DFT results

r²SCAN+rVV10//rev-vdW-DF2 gives Ru(dmbd)(CO)3* → Ru(CH3C(CH)C(CH2)CH3)(CO)3* + H* on Ru(0001) at 3.8 CO per nm² precoverage (1.59 nm² cell, dmbd: 2,3-dimethylbutadiene) (remark: the same calculation in rev-vdW-DF2 missed its lab check on clean surfaces' barriers) a transition-state energy relative to the gas-phase reactant of -4.19 eV.

optB88-vdW//rev-vdW-DF2 gives the reaction N2H4* → 2 NH2* on Rh(111) precovered with 2.5 Me-amd per nm² (1.57 nm² cell, Me-amd: N,N'-dimethylacetamidinate) (remark: the same calculation in rev-vdW-DF2 missed its lab check on clean surfaces' barriers; any barrier to entering the layer is left out) a transition-state energy relative to the gas-phase reactant of -0.79 eV.

optB88-vdW//rev-vdW-DF2 predicts that the reaction TiI4* → TiI3* + I* on Al-terminated γ-TiAl(110) precovered with 17.5 Al per nm² (cell cross-section 1.37 nm^2) (remark: the same calculation in rev-vdW-DF2 missed its lab check on clean surfaces' barriers; DFT didn't follow the whole path) has a transition-state energy relative to the gas-phase reactant of -2.00 eV.

r²SCAN+rVV10//rev-vdW-DF2 predicts that the reaction Ru(dmbd)(CO)3* → Ru(dmbd)(CO)2* + CO* on Al-terminated RuAl(100) precovered with 1.2 dmbd per nm² (1.61 nm² cell, dmbd: 2,3-dimethylbutadiene) (remark: the same calculation in rev-vdW-DF2 missed its lab check on clean surfaces' barriers; the barrier may be far too high, as the path may not begin at the reactant's lowest pose; the saddle has no imaginary mode on a rigid slab; any barrier to entering the layer is left out) has a transition-state energy relative to the gas-phase reactant of -0.35 eV.

rev-vdW-DF2 predicts that the reaction SiH3N(CH3)2* → N(CH3)2* + SiH3* on Si-terminated tetragonal MoSi2(112) precovered with 19.4 Mo per nm² (cell cross-section 1.24 nm^2) (remark: this method missed its lab check on clean surfaces' barriers; the barrier may be too high, as the path starts above the reactants' lowest state; the surface itself rearranges; the layer rearranges into a higher form than its reference, and a lower one may exist) has a transition-state energy relative to the gas-phase reactant of -2.44 eV.

optB88-vdW//rev-vdW-DF2 gives SiHCl3* dissociation to SiHCl2* + Cl* on the Co/Si termination of CoSi(100), Cl-precovered at 8.5 nm⁻² (cell cross-section 1.17 nm^2) (remark: the same calculation in rev-vdW-DF2 missed its lab check on clean surfaces' barriers; the saddle has no imaginary mode on a rigid slab; the layer rearranges into a higher form than its reference, and a lower one may exist; any barrier to entering the layer is left out) a transition-state energy relative to the gas-phase reactant of 2.66 eV.

RPBE//rev-vdW-DF2 predicts that the reaction Co(Me-amd)2* → Co(CH3NC(CH2)NCH3)(Me-amd)* + H* on Si-terminated CoSi2(111) precovered with 6.1 I per nm² (1.49 nm² cell, Me-amd: N,N'-dimethylacetamidinate) (remark: the surface itself rearranges; the search may have missed a lower arrangement of the layer) has a transition-state energy relative to the gas-phase reactant of 2.66 eV.

optB88-vdW//rev-vdW-DF2 gives the surface step HCl_ads → Cl_ads + H_ads on Mo3Si(110) (Si-terminated) with 8.9 C per nm² preadsorbed (cell cross-section 1.35 nm^2) (remark: the same calculation in rev-vdW-DF2 missed its lab check on clean surfaces' barriers; the surface itself rearranges; may include a further rebuilding of the surface; any barrier to entering the layer is left out) a transition-state energy relative to the gas-phase reactant of -0.08 eV.

rev-vdW-DF2 gives the reaction Al(N(CH3)2)3* → Al(N(CH3)2)2* + N(CH3)2* on Al-terminated θ-CuAl2(001) precovered with 15.9 Al per nm² (cell cross-section 1.83 nm^2) (remark: this method missed its lab check on clean surfaces' barriers; the surface itself rearranges) a transition-state energy relative to the gas-phase reactant of -1.99 eV and an ETS(covered) − ETS(clean), both relative to the gas phase of -0.18 eV.

RPBE//rev-vdW-DF2 gives *MoO2F2 → *MoOF2 + *O on NH*-precovered Mo(110), 10.7 NH* nm⁻² (cell cross-section 1.12 nm^2) (remark: the barrier may be too high, as the path starts above the reactants' lowest state; the saddle has no imaginary mode on a rigid slab; the layer rearranges into a higher form than its reference, and a lower one may exist; the saddle is mainly another motion than the bond's breaking) a transition-state energy relative to the gas-phase reactant of -0.13 eV.

RPBE//rev-vdW-DF2 gives the reaction NiCp(NO)* → Ni(Cp)* + NO* on Ni-terminated δ-Ni2Si(100) (axes b < a < c) precovered with 13.4 Si per nm² (cell cross-section 1.05 nm^2) a transition-state energy relative to the gas-phase reactant of -0.64 eV.

rev-vdW-DF2 gives the reaction HCHO* → CH2* + O* on Ir(111) precovered with 1.9 (MeCp) per nm² (1.61 nm² cell) (remark: this method missed its lab check on clean surfaces' barriers; any barrier to entering the layer is left out) a transition-state energy relative to the gas-phase reactant of -0.01 eV.

optB88-vdW//rev-vdW-DF2 predicts that Si3H8* splitting into SiH3SiH2* and SiH3* on the (111) facet of C54-TiSi2, Si-terminated, with 5.9 I per nm² preadsorbed (cell cross-section 1.36 nm^2) (remark: the same calculation in rev-vdW-DF2 missed its lab check on clean surfaces' barriers; the layer has a lower arrangement that the search missed; the layer rearranges into a higher form than its reference, and a lower one may exist) has a transition-state energy relative to the gas-phase reactant of 0.89 eV.

RPBE//rev-vdW-DF2 gives WCl5* → WCl4* + Cl* on I-precovered, Si-terminated tetragonal WSi2(112) (5.6 I/nm²) (cell cross-section 1.24 nm^2) (remark: the layer has a lower arrangement that the search missed; the surface itself rearranges; the layer rearranges into a higher form than its reference, and a lower one may exist; may include a further rebuilding of the surface; any barrier to entering the layer is left out; the top lies below the separated reactants or products) a transition-state energy relative to the gas-phase reactant of 1.22 eV.

RPBE//rev-vdW-DF2 predicts that the reaction Pt(CH3)3(Cp)* → Pt(CH3)3* + (Cp)* on Pt(111) (remark: only an estimate, as no saddle converged) has a transition-state energy relative to the gas-phase reactant of 1.17 eV.

RPBE//rev-vdW-DF2 gives the surface reaction HI(ads) → H(ads) + I(ads) on Si-terminated Mo5Si3(110) a transition-state energy relative to the gas-phase reactant of 0.23 eV.

r²SCAN+rVV10//rev-vdW-DF2 predicts that the formation of Al(CH3)2* and H* from AlH(CH3)2* on the Al/Ni-terminated NiAl(110) slab with Cl preadsorbed at an areal density of 7.5 nm⁻² (cell cross-section 0.94 nm^2) (remark: the same calculation in rev-vdW-DF2 missed its lab check on clean surfaces' barriers; the saddle has no imaginary mode on a rigid slab; the saddle is mainly another motion than the bond's breaking) has a transition-state energy relative to the gas-phase reactant of -1.85 eV and an ETS(covered) − ETS(clean), both relative to the gas phase of 0.19 eV.

RPBE//rev-vdW-DF2 gives the formation of Al(CH3)2* and Cl* from Al(CH3)2Cl* on the Al/Ir-terminated IrAl(110) slab with F preadsorbed at an areal density of 9.8 nm⁻² (cell cross-section 1.02 nm^2) (remark: the layer has a lower arrangement that the search missed; the saddle has no imaginary mode on a rigid slab; the surface itself rearranges; the layer rearranges into a higher form than its reference, and a lower one may exist; the search may have missed a lower arrangement of the layer; may include a further rebuilding of the surface) a transition-state energy relative to the gas-phase reactant of -0.96 eV.

r²SCAN+rVV10//rev-vdW-DF2 gives the reaction Pt(CH2CHCH2)2* → Pt(CH2CHCH2)(CH2CHCH)* + H* on Si-terminated PtSi(011) (axes b < a < c) precovered with 17.7 Pt per nm² (cell cross-section 1.58 nm^2) (remark: the same calculation in rev-vdW-DF2 missed its lab check on clean surfaces' barriers; DFT didn't follow the whole path) a transition-state energy relative to the gas-phase reactant of -2.31 eV.

optB88-vdW//rev-vdW-DF2 predicts that the reaction Ru(CO)4* → Ru(CO)3* + CO* on Ru/Si-terminated CsCl-type RuSi(110) precovered with 5.1 Cl per nm² (cell cross-section 0.97 nm^2) (remark: the same calculation in rev-vdW-DF2 missed its lab check on clean surfaces' barriers; the barrier may be too high, as the path starts above the reactants' lowest state; the saddle has no imaginary mode on a rigid slab; the layer rearranges into a higher form than its reference, and a lower one may exist) has a transition-state energy relative to the gas-phase reactant of -2.45 eV.

RPBE//rev-vdW-DF2 gives H atom transfer from adsorbed CH3CH(CH3)CH3 to the Al-terminated Ni2Al3(10-11) surface, leaving CH3CH(CH2)CH3* a transition-state energy relative to the gas-phase reactant of 1.45 eV.

RPBE//rev-vdW-DF2 gives the reaction SiCl3OC(CH3)(CHC(CH3)(O))* → SiCl2OC(CH3)(CHC(CH3)(O))* + Cl* on Ni/Si-terminated NiSi(010) (axes b < a < c) (remark: may include a sideways shift of the top layer, which this method favours) a transition-state energy relative to the gas-phase reactant of 0.30 eV.

RPBE//rev-vdW-DF2 gives Al(CH3)2Cl* dissociating to Al(CH3)2* + Cl* on Al/Sc-terminated Al3Sc(111) at 2.5 Me-amd/nm² (2.03 nm² cell, Me-amd: N,N'-dimethylacetamidinate) a transition-state energy relative to the gas-phase reactant of 1.27 eV.

optB88-vdW//rev-vdW-DF2 predicts that the reaction NbF5* → NbF4* + F* on Si-terminated NbSi2(10-12) precovered with 9.8 H per nm² (1.53 nm² cell) (remark: the same calculation in rev-vdW-DF2 missed its lab check on clean surfaces' barriers; the layer rearranges into a higher form than its reference, and a lower one may exist) has a transition-state energy relative to the gas-phase reactant of -0.20 eV.